(001) surface of monoclinic HfO₂, hydroxylated with 7.6 bridging OH per nm², reaction O-H* + O-Ta(NtBu)(NEt2)2* → (O)2Ta(NtBu)(NEt2)* + HNEt2 (later ligand exchange; following O-H* + Ta(NtBu)(NEt2)3 → O-Ta(NtBu)(NEt2)2* + HNEt2; the grafted Ta is bonded to two O and one OH of the surface), periodic cell with a 1.06 nm² cross section / RPBE//r2SCAN+rVV10 (remark: r2SCAN+rVV10 missed its lab check on barriers; the path ends above the lowest product, and the step's own rise may be far lower) / overall activation energy (maximum energy increase from any state to any later state, including desorption) 0.56 eV
bare Ni(111), ordered monolayer of the thiol C11H24S (R-SH → RS* + ½ H2, R = undecyl), 3.85 molecules per nm², 1 per cell / optB88-vdW on rev-vdW-DF2 geometries (remark: not checked against measurements; uncertain by about 0.2 μB) / change in spin moment of the ferromagnetic slab upon adsorption -0.4 μB per molecule
dissociative electron capture by gaseous P(CF₃)₂ to form the P(CF₃)⁻ anion and neutral CF₃ / CCSD(T)//ωB97X-D3(BJ) (remark: not checked against measurements) / minimum energy thermochemically required for the reaction at 0 K 0.93 eV
Si, complex formed by a substitutional arsenic impurity and a substitutional platinum impurity, overall spin moment 0 μB when the defect charge is +1, 1 μB when it is 0 / HISS (remark: from an extrapolated curve; such barriers missed their lab check, and real ones can be far lower) / classical barrier for electron capture at charge state +1 (configuration-coordinate diagram) 0.59 eV / ΔEb for hole capture, q = 0 (classical, from potential energy curves along the configuration coordinate) 0.58 eV
beryllium-doped ZrO₂, monoclinic P21/c polymorph, 3.12% cation-site substitution, 1.56% of O sites vacant as compensation, Zr₃₁BeO₆₃ SQS supercell, one configuration, matched to the polar phase's (001) plane at -2% biaxial strain, own lowest-energy orientation / DFT (r2SCAN) (remark: not checked against measurements) / relative energy with respect to the ferroelectric Pca2_1 film -57.8 meV per formula unit
adsorbate-free cubic-phase TaN(100) with structural distortion, Si atom (bonded to 3 H and N, and to N of the surface) of intact adsorbed trisilylamine, θ = 0.65 nm⁻² / r2SCAN+rVV10 (remark: the thin slab distorts; the surface is metastable, as it has a lower form; at best metastable, as a reacted form is lower; a bond of the surface opens) / shortest Si–H bond length 1.49 angstrom / max. Si-H bond distance 1.69 angstrom / length of the Si–N bond 1.78 angstrom / length of the Si-N bond to the substrate 1.76 angstrom / height above the topmost non-hydrogen atom of the adsorbate-free surface 1.3 angstrom
bare Re(0001), etch step CH3F(g) → CH3 (on 3 Re) + F (on 3 Re) (CH3F breaking its C-F bond), 1.05 nm² cell / transition-state theory on rev-vdW-DF2//r2SCAN+rVV10 (remark: not checked against measurements) / log10 of the rate per empty site in s⁻¹ for gas-phase reactant at 1 Torr crossing the barrier at 25 °C -10.3 / log10 of the rate per empty site in s⁻¹ for gas-phase reactant at 1 Torr crossing the barrier at 250 °C -4.2 / log10 of the rate per empty site in s⁻¹ for gas-phase reactant at 1 Torr crossing the barrier at 600 °C -0.7 / log10 k_ads→TS (s⁻¹) at 25 °C, adsorbed state as reactant -3.9 / log10 k_ads→TS (s⁻¹) at 250 °C, adsorbed state as reactant 3.7 / log10 k_ads→TS (s⁻¹) at 600 °C, adsorbed state as reactant 7.8
a 4-atom Fe cluster on monolayer MoSe2, lowest flat-lying form / r2SCAN+rVV10 (remark: the flat form isn't level) / shortest Fe-Fe distance in the cluster 2.30 angstrom / shortest bond length to surface Se 2.36 angstrom / Σq_Bader over the cluster atoms 0.99 e / Hirshfeld net spin population N↑ − N↓ of the cluster 12.4 Bohr magnetons / metal–support adhesion energy of the whole cluster, with the free cluster held in its adsorbed shape (positive if bound) 2.80 eV
4H-SiC (P6₃mc), molybdenum on the silicon site, 4H polytype, charge +1, spin 1/2, on the quasi-cubic site of Si, about Cs symmetry, nucleus: C with 3 Si at 1.89 to 1.91 Å and 1 Mo at 2.01 Å, 2.01 Å from the atom with the most spin / DD-PBE0 on HSE06 geometries / isotropic ¹³C hyperfine coupling constant -14.3 MHz / dipolar part of the ¹³C hyperfine interaction, (A∥ − A_iso)/2 1.93 MHz / net unpaired spin inside the atomic Voronoi polyhedron 0.020 electrons
ZrC (Fm-3m), dissolved Sc, chemical-potential range limited by precipitation of the pure elements or by vacancies forming spontaneously, without other compounds as competing phases / optB86b-vdW on r2SCAN geometries (remark: the same calculation in r2SCAN missed its lab check; this route is in doubt) / Zr-rich equilibrium activation enthalpy of diffusion via V_Zr, with its most stable site as the zero of energy 12.18 eV / Q (V_Zr mechanism, equilibrium, C-rich, from the most stable site) 10.99 eV
anatase TiO₂ (I41/amd) doped with F on 3.12% of the O sites (1.8×10²¹ cm⁻³), periodically repeated neutral dopants, lattice constants fixed at the undoped r2SCAN values, no SOC / TASK on r2SCAN geometries (remark: not checked against measurements) / theoretical undoped band-gap energy Eg0 2.994 eV
CHC(O)CCHCO(ads) → CHCC(CH)O(ads) + CO(ads) on Ir(100) / rev-vdW-DF2 (remark: not checked against measurements) / reaction energy for separately adsorbed reactants and products -0.89 eV
AlN, complex formed by boron on the aluminum site and a nitrogen vacancy defect, charge +1, Cs symmetry, local vibrational mode: the highest of 2 / DFT (r2SCAN) (remark: may lie within the host's longitudinal optical band) / harmonic vibrational frequency shift on substituting ¹⁰B for the defect's ¹¹B 27.6 cm⁻¹ / Δω_harm (¹⁴N → ¹⁵N at an N site 1.53 Å from the defect B) -4.0 cm⁻¹
bare, unpassivated (-111) surface of the monoclinic polymorph of ZrO₂, Cl atom (in Cl3Si; bonded to Si, and to Zr of the surface; Cl-Si 2.26 Å, Cl-surface Zr 2.66 Å) of the adsorbed product of the step SiCl3* → SiCl2* + Cl* (earlier: Si2Cl6 dissociates at its bond to SiCl3; SiCl3 = trichlorosilyl), θ = 0.75 nm⁻² / PBEsol ΔSCF on r2SCAN+rVV10 geometries (remark: its lab check passed, but had no case like this; the product may have lower forms) / binding energy Eb of the chlorine 2p3/2 level with respect to the vacuum level of the surface without adsorbates (calibrated to one measured line) 204.12 eV
substitutional Fe on the Pd site in a freestanding pentagonal PdSe₂ monolayer / r2SCAN+rVV10 / q at EF = E_VBM + Eg/2 0.00 e
amorphous indium gallium zinc oxide with an atomic ratio of In:Ga:Zn = 2:1:2, O atom (bonded to 3 In and 1 Ga; 2.75 Å from the defect) at interstitial H (charge -1; as H on metal; nearest metals In at 1.8 Å, Zn at 1.9 Å, Ga at 2.7 Å, Zn at 2.8 Å and In at 3.6 Å) / DFT (r2SCAN) (remark: not checked against measurements; a learned potential made the glass; usually not the lowest form at this charge; includes a lasting rearrangement of the glass; without the cell's charged background, about 0.2 eV higher per unit of positive charge; with the core hole its sign may differ) / initial-state chemical shift of the O 1s binding energy from its mean in the defect-free film 0.18 eV / initial-state contribution to the O 1s binding energy shift, referenced to the same atom with no defect present 0.12 eV
cyclo[C(CH₂)CHCHCHCH]* → cyclo[C(CH)CHCHCHCH]* + H* on the Si-terminated HfSi(210) surface (b < c < a setting) / harmonic transition-state theory on rev-vdW-DF2 (remark: this method missed its lab check on barriers) / decadic logarithm of the forward rate coefficient in s⁻¹ at 200 °C 2.5 / decadic logarithm of the forward rate coefficient in s⁻¹ at 300 °C 4.4 / decadic logarithm of the forward rate coefficient in s⁻¹ at 400 °C 5.6 / 300 °C reverse rate constant per site at unit coverages, log10(k/s⁻¹) 6.9 / log10 of the reactive sticking coefficient at 300 °C 0.0
bare Pt(111) surface, ordered monolayer of the carboxylic acid C7H5F9O2 (R-COOH → RCOO* + ½ H2, R = 1H,1H,2H,2H-perfluorohexyl), 3 × 10¹⁴ molecules/cm², 1 per cell / rev-vdW-DF2 (remark: this kind of calculation missed its lab check) / monolayer height, measured from the uncoated surface's highest atom to the molecules' highest atom with H omitted 9.1 angstrom
the product complex of the gas-phase protolysis MnCp2 + HCOOH → Mn(HCOO)Cp + CpH, sextet / ωB97X-D3(BJ) / Mn-C bond length (bond that breaks during the reaction) 2.67 angstrom / Mayer bond order of the Mn–C bond broken in the reaction 0.30 / H-O bond length (bond that breaks during the reaction) 2.58 angstrom / Mayer bond order of the H–O bond broken in the reaction 0.00 / Mn–O separation for the bond created by the reaction 2.17 angstrom / Mn-O MBO (bond formed on reaction) 0.84
rhombohedral AlLaO₃ (R-3c), complex formed by calcium on the lanthanum site and silicon on the aluminum site, charge 0, atom: O with 1 Si at 1.80 Å, 1 Al at 1.98 Å, 3 La at 2.52 to 2.84 Å and 1 Ca at 2.72 Å, 1.8 Å from the defect / DFT (r2SCAN) / QTAIM atomic charge of O in the ground state -1.57 e / change in O Bader charge relative to the perfect crystal -0.02 e
HfO₂/SiO₂/Si(001), O atom (bonded to 1 P at 1.63 Å and 1 Si at 1.65 Å with an angle of 153°; bonded to the added P; at the Si/SiO2 interface at the channel's lower face) at a Si dangling bond (backed by two Si and one O) with P in place of the Si (charge 0; 0.4 Å into the Si from the Si/SiO2 interface at the channel's lower face) in a stack / r2SCAN ΔSCF on HSE06 geometries (remark: atoms' shifts narrowly missed their lab check; one small model of the interface) / O 1s core-level shift relative to the same atom in the defect-free structure 0.18 eV
GaN, complex formed by calcium on the gallium site and the fluorine interstitial, charge -1, spin 1/2, about C1 symmetry, nucleus: N with 3 Ga at 1.89 to 2.04 Å and 1 Ca at 2.40 Å, with the most spin / PBEsol on HSE06 geometries / ¹⁴N Fermi contact hyperfine constant 17.0 MHz / axial part b of the ¹⁴N hyperfine interaction (A∥ = a_iso + 2b) 27.6 MHz / e²Qq/h (¹⁴N) 2.51 MHz / net unpaired spin inside the atomic Voronoi polyhedron 0.588 electrons
As dangling bond on an As–As pair whose other back-bonds go to two Ga, near the Al₂O₃/As-terminated GaAs(001) interface, 1.2 Å into the GaAs from interface 1, the upper As-terminated (001) face of GaAs against Al2O3, total charge 0, reaction: As-H → bare As + H in a nearby bond / hybrid DFT (HSE06) (remark: one path at one site in one model; the bonds that change differ from those named; an end point may not be fully relaxed; the path dips below its end; the products have a lower arrangement; not checked against measurements) / energy of reaction (final minus initial state) 0.46 eV
substitutional S on one Sc site 2.6 Å below the Sc-terminated ScSi(010) surface, lattice parameters c < a < b, S relaxed off-site / rev-vdW-DF2 (remark: run without spin, though it may be magnetic) / height h of S above the top atoms of the bare surface -3.67 angstrom / S displacement from the ideal lattice site 1.04 angstrom / shortest d(S–Si) 2.13 angstrom / partial charge on S from Bader analysis -1.30 e / max. host atom displacement 0.41 angstrom
W (Pm-3n), P trapped at a vacancy, energetically preferred W site, 10 W in the coordination shell of P / RPBE on rescaled r2SCAN geometries (remark: not checked against measurements) / binding energy Eb between the vacancy and the P interstitial (zero-point vibrations omitted, positive if binding is favourable) 6.28 eV / Eb(P–vacancy) for interstitial P (positive = bound, incl. r²SCAN ZPE) 6.32 eV
amorphous In-Ga-Zn oxide (In:Ga:Zn = 3:2:1), O atom (bonded to 1 In and 2 Ga at 1.91 to 2.29 Å), defect-free, quenched sample 4 / LAK on r2SCAN geometries (remark: such values missed their lab check; a learned potential made the glass; the sign means little, as η is near 1) / electric quadrupole coupling constant C_Q of the O-17 nucleus -4.30 MHz
amorphous gallium zinc oxide with an atomic Ga:Zn ratio of 1:1, H atom (neighbours Ga at 1.54 Å (which has 3 O); nearest O at 2.76 and 2.77 Å) at an O vacancy holding one H (charge +1; as H on metal; the missing O was bonded to 2 Ga and 1 Zn; nearest metals Ga at 1.8 Å, Ga at 2.7 Å, Zn at 3.0 Å, Zn at 3.5 Å and Ga at 3.6 Å) / HSE06 on r2SCAN geometries (remark: such values missed their lab check, which had only other elements; a learned potential made the glass) / C_Q (e²qQ/h) of ²H 0.078 MHz / electric-field-gradient (EFG) asymmetry η 0.04
BP (F-43m), (100) slab, 18.1 Å slab, cut between atomic planes 1.13 Å apart, with P outermost on one side and B on the other, reconstructed in a cell of 3.21 × 6.41 Å, on the side cut with P outermost, for the P atom 2.30 Å below the outermost atom / DFT (r2SCAN) (remark: may depend on the slab's thickness) / Bader effective charge Q -0.60 e / shortest P-B interatomic distance 1.937 angstrom
the reaction (Cp)* → CHCHCHCHCH* on Cu(111) / RPBE//rev-vdW-DF2 / forward activation barrier from the adsorbed reactant 2.07 eV
HfC (Fm-3m), Cl trapped at a vacancy of Hf / RPBE on rescaled r2SCAN geometries (remark: not checked against measurements; the lone vacancy reconstructs, with host C displaced off the lattice sites) / log₁₀(N_vac/N_host) for a trapped Cl fraction of 0.5 at T = 100 °C -79.2 / log₁₀(N_vac/N_host) for a trapped Cl fraction of 0.5 at T = 400 °C -43.4 / log₁₀(N_vac/N_host) for a trapped Cl fraction of 0.5 at T = 800 °C -26.8
the reaction cyclo[CCHCHCHCH]* → CHCHCHCHC* on Al/Cu-terminated η2-CuAl(001) (axes b < c < a) / optB88-vdW//rev-vdW-DF2 (remark: not checked against measurements) / reaction energy for separately adsorbed reactants and products 0.99 eV
GaAs, iron interstitial, charge +1, spin 3/2, about C3v symmetry, nucleus: As with 4 Ga at 2.39 to 2.46 Å, 5.01 Å from the atom with the most spin / PBEsol on HSE06 geometries (remark: the isotropic part lacks core polarization; in a test radical the isotropic part was over 25% off the all-electron value) / ⁷⁵As isotropic hfcc 5.21 MHz / axial component T of the As-75 hyperfine tensor (A∥ = a_iso + 2T) 2.26 MHz